[r2SCAN] B7NAs6 (I-4m2): calculated E_g = 0.5 eV